fcc neptunium dihydride, +2.4% equibiaxial strain in (001), other strain components zero; r²SCAN+SOC (remark: not the ground state); total magnetic moment per atom: 1.18 μB/atom